Calculated properties

rhombohedral lithium thallium vanadium chloride Li3Tl3VCl8 (space group R-3m) | r²SCAN+U+rVV10 | mean atomic volume 23.8 Å³/atom
triclinic C20H32CdN4O6S2 (space group P-1) | r²SCAN+rVV10 | mean atomic volume 8.6 Å³/atom
triclinic C11H15N3O4S (space group P-1) | r²SCAN+rVV10 | mean atomic volume 9.3 Å³/atom
monoclinic Ba-Pd-In compound Ba4PdIn (space group P2_1/m) | DFT-r2SCAN | mean atomic volume 41.4 Å³/atom